Simulation summary

| Crystal | Space group | Case | Method | Remark | Result |
|---|---|---|---|---|---|
| Mo2O8Zr | C2/m | tantalum incorporated on the molybdenum sublattice, 1 in 8 | vdW-DF2 | - | total magnetic moment per cell 1 μB; highest spin moment of any atom 0.776 μB |
| YI3 | - | neutral Y vacancy in a sheet, 32-atom cell | r²SCAN | doubtful | total magnetic moment per cell 0.987 μB |
| GeO8S2 | C2/m | neutral lithium interstitial, 33-atom cell | LDA | - | total magnetic moment per cell 0.993 μB; highest spin moment of any atom 0.347 μB |
| AgAlGeSe4 | I-4 | bromine incorporated on the selenium sublattice, 1 in 20 | GGA-PBEsol | - | total magnetic moment per cell 1 μB; highest spin moment of any atom 0.199 μB |
| ordered Ga0.625Al0.375P | Pm | neutral aluminum vacancy (site 1 of 3), 32-atom cell | LDA | doubtful: the moment doesn't fit the electron count, so bands are partly filled on this k-mesh | total magnetic moment per cell 0.659 μB; highest spin moment of any atom 0.402 μB |
| Rb2As2SSe3 | P1 | Ge substituting for As (site 1 of 2), 1 in 8 | r²SCAN | - | total magnetic moment per cell 1 μB; highest spin moment of any atom 0.180 μB |
| Se3SiTl2 | P-1 | neutral antisite selenium on the thallium sublattice (8-fold site), 36-atom cell | mBEEF | doubtful | total magnetic moment per cell 0.999 μB; highest spin moment of any atom 0.284 μB |
| K2O3Pb2 | I213 | neutral potassium vacancy, 28-atom cell | HSE | doubtful | total magnetic moment per cell 0.000 μB; highest spin moment of any atom 0.000 μB |
| fluorite O2Pu | - | neutral hydrogen interstitial, 24-atom cell | r²SCAN | - | total magnetic moment per cell 33 μB; highest spin moment of any atom 4.205 μB |
| FeO6Rb2Se2 | R-3m | neutral selenium vacancy, 44-atom cell | r²SCAN+rVV10 | doubtful: the moment doesn't fit the electron count, so bands are partly filled on this k-mesh | total magnetic moment per cell 19.27 μB; highest spin moment of any atom 3.957 μB |
| AlN3Ti4 | P63/mmc | calcium incorporated on the titanium sublattice (3-fold site), 12.5% Ca | MS1 | doubtful: the moment doesn't fit the electron count, so bands are partly filled on this k-mesh | total magnetic moment per cell 0.728 μB; highest spin moment of any atom 0.204 μB |
| KCeSiS4 | P21/m | N substituting for S (site 2 of 3), 12.5% N | GGA-PBEsol | - | total magnetic moment per cell 1 μB; highest spin moment of any atom 0.746 μB |
| chalcopyrite AgAlS2 | - | hafnium incorporated on the silver sublattice, 1 in 8 | mBEEF | - | total magnetic moment per cell 2.925 μB; highest spin moment of any atom 1.289 μB |
| chalcopyrite AgGaS2 | I-42d | Fe substituting for Ga, 1 in 8 | LDA | - | total magnetic moment per cell 4.997 μB; highest spin moment of any atom 3.298 μB |
| davemaoite (CaO3Si) | Pm-3m | tungsten incorporated on the calcium sublattice, 1 in 8 | WC | - | total magnetic moment per cell 4 μB; highest spin moment of any atom 2.540 μB |
| F3In | R-3c | magnesium incorporated on the indium sublattice, under -1.5% of biaxial strain in the (0001) plane, 1 in 8 | LAK | - | total magnetic moment per cell 1 μB; highest spin moment of any atom 0.142 μB |
| F4H5InNO | P-1 | neutral hydrogen vacancy (site 2 of 5), 24-atom cell | mBJ | - | total magnetic moment per cell 1 μB; highest spin moment of any atom 0.816 μB |
| alpha-O8V2Zn3 | - | iron incorporated on the vanadium sublattice, 1 in 4 | mBEEF | - | total magnetic moment per cell 3 μB; highest spin moment of any atom 2.082 μB |
| HfMn2O6Sn | R3 | indium incorporated on the manganese sublattice (6-fold site), 1 in 8 | SOGGA | doubtful: the moment doesn't fit the electron count, so bands are partly filled on this k-mesh | total magnetic moment per cell 4.514 μB; highest spin moment of any atom 4.378 μB |
| S10Sn4Zr | - | chlorine incorporated on the sulfur sublattice (site 2 of 5) in a sheet, 1 in 20 | HSE | doubtful | total magnetic moment per cell 0.000 μB; highest spin moment of any atom 0.000 μB |
| Al2GaP3 | P63mc | neutral phosphorus vacancy (next to 3 Al and 1 Ga), 36-atom cell | WC | doubtful: the moment doesn't fit the electron count, so bands are partly filled on this k-mesh | total magnetic moment per cell 0.875 μB; highest spin moment of any atom 0.080 μB |
| Ca2S4Si | Fddd | yttrium incorporated on the calcium sublattice, 1 in 8 | GGA-PBEsol | doubtful | total magnetic moment per cell 0.232 μB; highest spin moment of any atom 0.043 μB |
| β-PtO2 | Pnnm | neutral Pt vacancy, 24-atom cell | GGA-PBEsol | doubtful: the moment doesn't fit the electron count, so bands are partly filled on this k-mesh | total magnetic moment per cell 2.437 μB; highest spin moment of any atom 0.215 μB |
| BrClCs2F2 | I4mm | neutral bromine vacancy, 30-atom cell | optB86b-vdW | - | total magnetic moment per cell 1 μB; highest spin moment of any atom 0.490 μB |